Simulation summary

1. OH-terminated amorphous InGaZnO4 (6.9 OH nm⁻²), Cl atom (in Cl3HOTa; bonded to Ta; accepting an H bond from O; one of 2 alike) of the adsorbed product of the step O-TaCl4* + H2O → O-TaCl3(OH)* + HCl (earlier: TaCl5 binds at O-H and loses Cl as HCl), adsorbed at an areal density of 0.86/nm²: HSE06 ΔSCF on r2SCAN+rVV10 geometries (remark: its lab check passed, but had no case like this; one small patch, and a learned potential made the glass; the surface is metastable, as it has a lower form; the product may have lower forms) Cl 2p3/2 binding energy (referenced to the vacuum level of the adsorbate-free surface, calibrated to one measured line) 203.63 eV
2. clean (001)-oriented C54 TiSi2 surface, Cl atom (bonded to Ti of the surface) of reacted ClF3 (split into Cl (on Ti) and 3 × F (on Ti)), adsorbed at an areal density of 0.64/nm²: PBEsol ΔSCF on r2SCAN+rVV10 geometries (remark: its lab check passed, but had no case like this; the thin slab distorts; the surface is metastable, as it has a lower form; other products may be lower) Cl 2p3/2 XPS peak position on a Fermi-referenced binding-energy scale calibrated with one measured line 198.06 eV
3. Ru(0001)-(2×2) with 0.25 ML of O in hcp sites, Cl atom (bonded to Si, and to Ru of the surface) of intact adsorbed SiMe3Cl, adsorbed at an areal density of 0.99/nm²: PBEsol ΔSCF on r2SCAN+rVV10 geometries (remark: its lab check passed, but had no case like this; at best metastable, as a reacted form is lower) Cl 2p3/2 XPS peak position on a Fermi-referenced binding-energy scale calibrated with one measured line 199.53 eV
4. silicon (100) surface in the 2×1 reconstruction with one fluorine atom bonded to each dimer atom, Cl atom (in CH3AlCl; bonded to Al) of reacted AlMe2Cl (split into CH3AlClF (with F from the slab, on F) and CH3 (on Si)), adsorbed at an areal density of 0.85/nm²: r2SCAN ΔSCF on r2SCAN+rVV10 geometries (remark: its lab check passed, but had no case like this; other products may be lower) Cl 2p3/2 binding energy (referenced to the vacuum level of the adsorbate-free surface, calibrated to one measured line) 204.94 eV
5. bare CoSi2(111), ending in a Si-Co-Si trilayer, Cl atom (in Cl2In; bonded to In, and to Si of the surface) of reacted InCl3 (split into Cl2In (on Co and Si) and Cl (on Co and Si)), coverage 0.91 per nm²: PBEsol ΔSCF on r2SCAN+rVV10 geometries (remark: its lab check passed, but had no case like this; other products may be lower) Cl 2p3/2 XPS peak position on a Fermi-referenced binding-energy scale calibrated with one measured line 198.66 eV
6. bare TiN(100), Cl atom (bonded to Ti of the surface; one of 2 alike) of reacted Cl2 (split into 2 × Cl (on Ti)), coverage 0.86 per nm²: PBEsol ΔSCF on r2SCAN+rVV10 geometries (remark: its lab check passed, but had no case like this; other products may be lower) Cl 2p3/2 XPS peak position on a Fermi-referenced binding-energy scale calibrated with one measured line 197.96 eV
7. pristine am-Al2O3 surface, Cl atom (in Cl3Hf; bonded to Hf, and to Al of the surface) of reacted HfCl4 (split into Cl3Hf (on Al and O) and Cl (on Al)), adsorbed at an areal density of 0.90/nm²: PBEsol ΔSCF on r2SCAN+rVV10 geometries (remark: its lab check passed, but had no case like this; one small patch, and a learned potential made the glass; other products may be lower) Cl 2p3/2 binding energy (referenced to the vacuum level of the adsorbate-free surface, calibrated to one measured line) 206.09 eV
8. bare NiSi(010), in the setting Pnma, whose b is the shortest axis, Cl atom (in Cl4Si2; bonded to Si, and to Ni of the surface) of reacted Si2Cl6 (split into Cl4Si2 (on Ni and Si) and 2 × Cl (on Si)), coverage 0.89 per nm²: r2SCAN ΔSCF on r2SCAN+rVV10 geometries (remark: its lab check passed, but had no case like this; the thin slab distorts; the surface is metastable, as it has a lower form; other products may be lower) Cl 2p3/2 XPS peak position on a Fermi-referenced binding-energy scale calibrated with one measured line 199.04 eV
9. α-cristobalite SiO2(101) with 4.9 single silanols per nm², Cl atom (bonded to Sn; 1.4 Å above the adsorbate-free surface's top heavy atom; one of 3 alike) of intact adsorbed SnCl4, coverage 0.61 per nm²: r2SCAN ΔSCF on r2SCAN+rVV10 geometries (remark: its lab check passed, but had no case like this) Cl 2p3/2 binding energy (referenced to the vacuum level of the adsorbate-free surface, calibrated to one measured line) 205.22 eV
10. bare w-ZnO(10-10), Cl atom (in Cl2Hf; bonded to Hf, and to Zn of the surface; one of 2 alike) of the adsorbed product of the step HfCl3* → HfCl2* + Cl* (earlier: HfCl4 dissociates at its bond to Cl), adsorbed at an areal density of 0.75/nm²: PBEsol ΔSCF on r2SCAN+rVV10 geometries (remark: its lab check passed, but had no case like this; the product may have lower forms) Cl 2p3/2 binding energy (referenced to the vacuum level of the adsorbate-free surface, calibrated to one measured line) 204.09 eV
11. pristine (-111) facet of m-HfO2, Cl atom (bonded to Zr, and to Hf of the surface; one of 2 alike) of intact adsorbed ZrCl4, adsorbed at an areal density of 0.76/nm²: r2SCAN ΔSCF on r2SCAN+rVV10 geometries (remark: its lab check passed, but had no case like this; partly dissociated, with a bond stretched by over 18%) Cl 2p3/2 binding energy (referenced to the vacuum level of the adsorbate-free surface, calibrated to one measured line) 203.75 eV
12. pristine (-111) facet of m-ZrO2, Cl atom (bonded to Hf, and to 2 Zr of the surface) of intact adsorbed HfCl4, adsorbed at an areal density of 0.75/nm²: PBEsol ΔSCF on r2SCAN+rVV10 geometries (remark: its lab check passed, but had no case like this; partly dissociated, with a bond stretched by over 18%) Cl 2p3/2 binding energy (referenced to the vacuum level of the adsorbate-free surface, calibrated to one measured line) 203.66 eV
13. pristine tungsten (110) substrate, Cl atom (in Cl2Si; bonded to Si, and to W of the surface) of reacted Si2Cl6 (split into ClSi (on W), Cl2Si (on W) and 3 × Cl (on W)), adsorbed at an areal density of 0.88/nm²: RPBE ΔSCF on r2SCAN+rVV10 geometries (remark: its lab check passed, but had no case like this; other products may be lower) Cl 2p3/2 XPS peak position on a Fermi-referenced binding-energy scale calibrated with one measured line 198.62 eV
14. amorphous Si2N2O with 1.7 NH2, 3.4 OH and 3.4 NH per nm², Cl atom (no bond to the surface; accepting 2 H bonds from N, accepting an H bond from O) of reacted HCl (split into Cl (with no bond to the surface) and H (on N)), adsorbed at an areal density of 0.85/nm²: r2SCAN ΔSCF on r2SCAN+rVV10 geometries (remark: its lab check passed, but had no case like this; one small patch, and a learned potential made the glass; the surface is metastable, as it has a lower form; other products may be lower) Cl 2p3/2 binding energy (referenced to the vacuum level of the adsorbate-free surface, calibrated to one measured line) 201.98 eV
15. pristine iridium (111) substrate, Cl atom (in Cl2Si; bonded to Si) of reacted SiH2Cl2 (split into Cl2Si (on Ir) and 2 × H (on Ir)), adsorbed at an areal density of 0.98/nm²: r2SCAN ΔSCF on r2SCAN+rVV10 geometries (remark: its lab check passed, but had no case like this; other products may be lower) Cl 2p3/2 XPS peak position on a Fermi-referenced binding-energy scale calibrated with one measured line 199.07 eV
16. gaseous chlorotrimethylsilane (SiMe3Cl), Cl atom (bonded to Si), free gas-phase molecule: PBEsol ΔSCF on r2SCAN+rVV10 geometries chlorine 2p3/2 ionisation energy referred to the vacuum level and calibrated against one measured line 205.32 eV, Cl 2p3/2 binding energy shift relative to Cl bonded to H in gas-phase HCl -2.07 eV
17. pristine cobalt (0001) substrate, Cl atom (bonded to 3 Co of the surface) of reacted AlMe2Cl (split into CH3Al (on Co), CH3 (on Co) and Cl (on Co)), adsorbed at an areal density of 1.19/nm²: PBEsol ΔSCF on r2SCAN+rVV10 geometries (remark: its lab check passed, but had no case like this; other products may be lower) Cl 2p3/2 XPS peak position on a Fermi-referenced binding-energy scale calibrated with one measured line 198.77 eV
18. bare Ge(100), with buckled dimers (p(2×2)), Cl atom (bonded to Ge of the surface) of reacted ClF3 (split into Cl (on Ge) and 3 × F (on Ge)), coverage 0.78 per nm²: HSE06 ΔSCF on r2SCAN+rVV10 geometries (remark: other products may be lower) Cl 2p3/2 binding energy (referenced to the vacuum level of the adsorbate-free surface, calibrated to one measured line) 203.00 eV
19. pristine molybdenum (110) substrate, Cl atom (bonded to 3 Mo of the surface) of the adsorbed product of the step MoOCl4 → MoOCl3* + Cl*, adsorbed at an areal density of 0.89/nm²: r2SCAN ΔSCF on r2SCAN+rVV10 geometries (remark: its lab check passed, but had no case like this; the product may have lower forms) Cl 2p3/2 XPS peak position on a Fermi-referenced binding-energy scale calibrated with one measured line 199.39 eV
20. pristine RuAl (110) facet, Cl atom (in ClSi; bonded to Si) of reacted SiH2Cl2 (split into ClSi (on Ru), 2 × H (on Ru) and Cl (on Al and Ru)), adsorbed at an areal density of 1.00/nm²: RPBE ΔSCF on r2SCAN+rVV10 geometries (remark: its lab check passed, but had no case like this; other products may be lower) Cl 2p3/2 XPS peak position on a Fermi-referenced binding-energy scale calibrated with one measured line 199.18 eV
21. pristine (0001) facet of β-phase Si3N4, Cl atom (bonded to Hf, and to Si of the surface; one of 3 alike) of intact adsorbed HfCl4, adsorbed at an areal density of 0.67/nm²: PBEsol ΔSCF on r2SCAN+rVV10 geometries (remark: its lab check passed, but had no case like this; the surface is metastable, as it has a lower form; partly dissociated, with a bond stretched by over 18%) Cl 2p3/2 binding energy (referenced to the vacuum level of the adsorbate-free surface, calibrated to one measured line) 205.34 eV
22. pristine GaAs (110) facet, Cl atom (bonded to Mo; one of 2 alike) of intact adsorbed MoO2Cl2, adsorbed at an areal density of 0.74/nm²: HSE06 ΔSCF on r2SCAN+rVV10 geometries (remark: its lab check passed, but had no case like this; less sure, as electrons probably drifted into a level that the hole pulls down) Cl 2p3/2 binding energy (referenced to the vacuum level of the adsorbate-free surface, calibrated to one measured line) 203.38 eV
23. bare Pt(111), Cl atom (in Cl2MoO; bonded to Mo; one of 2 alike) of the adsorbed product of the step MoO2Cl2 → MoOCl2* + O*, coverage 0.94 per nm²: RPBE ΔSCF on r2SCAN+rVV10 geometries (remark: its lab check passed, but had no case like this; the program warned about the relaxation's electronic state; the product may have lower forms) Cl 2p3/2 XPS peak position on a Fermi-referenced binding-energy scale calibrated with one measured line 197.95 eV
24. AlN(10-10), with one OH on each top Al and one H on each top N, Cl atom (in Cl3Hf; bonded to Hf; one of 3 alike) of the adsorbed product of the step O-H* + HfCl4 → O-HfCl3* + HCl, coverage 1.08 per nm²: HSE06 ΔSCF on r2SCAN+rVV10 geometries (remark: its lab check passed, but had no case like this; the surface is metastable, as it has a lower form; the product may have lower forms) Cl 2p3/2 binding energy (referenced to the vacuum level of the adsorbate-free surface, calibrated to one measured line) 203.50 eV